Calculated properties

| compound | system | method | remark | −log₁₀ K$_{a}$ (T = 25 °C) |
|---|---|---|---|---|
| ionization equilibrium [Cd(HO$_{2}$)(H$_{2}$O)$_{5}$]⁺ ⇌ H⁺ + [Cd(H$_{2}$O$_{2}$)(OH)$_{2}$(H$_{2}$O)$_{2}$] + H$_{2}$O in aqueous media | ligand, in any protonation state: peroxide | PBE0-D3(BJ)/SMD//B3LYP-D4 with no outer waters and a literature proton hydration energy | the same calculation in ωB97M-V/SMD missed its lab check; the method's mean absolute error on like measurements is 4.1 log units; a structure keeps a stray imaginary mode | 10.9 |
| [Ru(NH$_{3}$)$_{5}$(H$_{2}$O)]³⁺(aq) ⇌ [Ru(NH$_{3}$)$_{5}$(OH)]²⁺(aq) + H⁺(aq) | - | r2SCAN-D4/SMD//B3LYP-D4 with 12 explicit outer waters | the same calculation in ωB97M-V/SMD missed its lab check; the method's mean absolute error on like measurements is 2.6 log units | -0.2 |
| the aqueous equilibrium [Zn(NO3)(H2O)5]⁺ ⇌ [Zn(NO3)(OH)(H2O)3] + H2O + H⁺ | ligand, in any protonation state: nitrate | PBE0-D3(BJ)/SMD//B3LYP-D4 with no outer waters and a literature proton hydration energy | the same calculation in ωB97M-V/SMD missed its lab check; the method's mean absolute error on like measurements is 4.1 log units | 9.4 |
| the aqueous equilibrium [GeF2(OH)2(H2O)2] ⇌ [GeF2(OH)3]⁻ + H2O + H⁺ | - | PBE0-D3(BJ)/SMD//B3LYP-D4 with no outer waters and a literature proton hydration energy | the same calculation in ωB97M-V/SMD missed its lab check; the method's mean absolute error on like measurements is 4.1 log units | -4.4 |